Computed values

When tetragonal Sn2CGe in P-4m2, #115 is calculated with PET-OMat-S (machine-learned potential), the bulk modulus is 66 GPa.

We ran MACE-MPA-0+D3(BJ) (machine-learned potential) on tetragonal CaAl2HfO6 in P4/mmm, #123 and found that its volume is 9.8 Å³/atom.